Computed values

With LDA, we obtain for the (100) face of rutile vanadium dioxide (space group P42/mnm) (d_slab = 9.2 Å) (remark: doubtful: it includes the strain energy of another functional's geometry) a surface energy σ of 1.06 J/m^2.
Calculations on the (110) face of Ge1 Se2 Sn1 (space group Cmc21) (d_slab = 12.5 Å) with r2SCAN yield a surface energy σ of 0.10 J/m^2.
With r2SCAN+rVV10, we obtain for the (100) surface of Ti2BC (space group P21/m) (4.4 Å film) a surface energy σ of 2.04 J/m^2.
Calculations on the (100) face of As1 Ga2 P2 Sb1 (space group Imm2) (d_slab = 7.8 Å) with PBEsol (remark: doubtful: it includes the strain energy of another functional's geometry) yield a surface energy σ of 0.69 J/m^2.
With PET-OMAD-S (machine-learned potential), we obtain for the (11-20) face of Cd1 Hg1 Se2 (space group P3m1) (d_slab = 4.3 Å) a surface energy σ of 0.21 J/m^2.
Calculations on the (010) surface of TaNb2N3 (space group Amm2) (4.4 Å film) with PBE yield a surface energy σ of 2.97 J/m^2.
With PBEsol, we obtain for the (100) surface of Ti5VN6 (space group C2/m) (18.8 Å film) a surface energy σ of 1.31 J/m^2.
With LDA, we obtain for the (11-20) face of Hg2 S1 Te1 (space group R3m) (d_slab = 4.4 Å) (remark: doubtful: it includes the strain energy of another functional's geometry) a surface energy σ of 0.20 J/m^2.
Calculations on the (100) face of Pt1 Sn1 Te4 (space group C2/m) (d_slab = 21.9 Å) with r2SCAN (remark: doubtful: it includes the strain energy of another functional's geometry) yield a surface energy σ of 0.02 J/m^2.
Calculations on the (111) face of In3 La1 (space group Pm-3m) (d_slab = 5.5 Å) with SevenNet-0 (machine-learned potential) yield a surface energy σ of 0.53 J/m^2.
With MACE-MPA-0 (machine-learned potential), we obtain for the (010) face of Pb2ZrTiO6 (PZT 50/50) (space group Amm2) (d_slab = 12.0 Å) a surface energy σ of 0.64 J/m^2.
Calculations on the (11-20) surface of Si2CGe (space group P3m1) (3.4 Å film) with LDA (remark: doubtful: it includes the strain energy of another functional's geometry) yield a surface energy σ of 0.57 J/m^2.
Calculations on the (010) surface of baddeleyite-type TiO2 (space group P21/c) (9.7 Å film) with PBEsol yield a surface energy σ of 2.21 J/m^2. Experiment gives TiO2 (rutile, P42/mnm) a mean surface energy of 2.2 J/m² (surface enthalpy).
Calculations on the (111) face of Cu2O (copper(I) oxide) (space group Pn-3m) (d_slab = 12.1 Å) with r2SCAN yield a surface energy σ of 0.98 J/m^2.
With WC, we obtain for the (110) face of tetragonal tin monophosphide (d_slab = 10.8 Å) (remark: doubtful: it includes the strain energy of another functional's geometry) a surface energy σ of 0.59 J/m^2.
Calculations on the (11-20) face of Ag1 Ge2 In1 O6 (space group R-3) (d_slab = 10.4 Å) with LAK (remark: doubtful: it includes the strain energy of another functional's geometry) yield a surface energy σ of 0.65 J/m^2.
Calculations on the (010) face of As4 Ga3 In2 Sb1 (space group Cm) (d_slab = 4.2 Å) with PBEsol yield a surface energy σ of 0.48 J/m^2.
With MACE-MPA-0 (machine-learned potential), we obtain for the (11-20) face of MoAs (molybdenum monoarsenide) (space group P63/mmc) (d_slab = 5.0 Å) a surface energy σ of 1.35 J/m^2.
Calculations on the (110) face of As2 Ga1 Li1 Na2 (space group Cmce) (d_slab = 4.6 Å) with MACE-MPA-0 (machine-learned potential) yield a surface energy σ of 0.51 J/m^2.
With PET-OMAD-S (machine-learned potential), we obtain for the (100) face of Ag1 Ca1 (space group Cmcm) (d_slab = 4.0 Å) a surface energy σ of 0.68 J/m^2.
Calculations on the (110) face of galena (lead(II) sulfide) (d_slab = 12.5 Å) with PET-OMAD-S (machine-learned potential) yield a surface energy σ of 0.39 J/m^2.
With PBE, we obtain for the (10-10) face of Al1 N2 Sc1 (space group R-3m) (d_slab = 3.5 Å) (remark: doubtful: it includes the strain energy of another functional's geometry) a surface energy σ of 2.13 J/m^2.
With CHGNet 0.3.0 (machine-learned potential), we obtain for the (010) face of baddeleyite-type hafnia (d_slab = 10.3 Å) a surface energy σ of 1.84 J/m^2.
Calculations on the (001) surface of TaW2 (space group Fmmm) (20.2 Å film) with LDA (remark: doubtful: it includes the strain energy of another functional's geometry) yield a surface energy σ of 3.60 J/m^2.